DFT results

With DFT-r2SCAN, we obtain for Be4Sn4P4BiSb3 (P1) an energy of mixing from BeSnPBi and BeSnPSb in the Cc structure of 1.127 meV/atom.
With vdW-DF-cx, we obtain for Sc replacing Fe in LiLa2FeO6 (No. 148) (1 in 4) (remark: not the ground state) a computed widest gap near the Fermi level of 0.575 eV and a computed gap between filled and empty levels of 0.000 eV.